Computed values

Formula	Symmetry	Case	Functional	Result
MnSb	-	slab cut parallel to the (10-10) plane, about 10 Å thick, with P for the outermost Sb	DFT-PBEsol	electronic DOS in a window of about ±0.2 eV centered on the Fermi energy 0.667 states/eV per atom; spin polarization near EF 3.00 %; highest spin moment of any atom 2.992 μB
(11-20) rhombohedral Al4GaAs4Sb surface	#160	4.1 Å film	DFT-PBEsol	surface energy 0.60 J/m²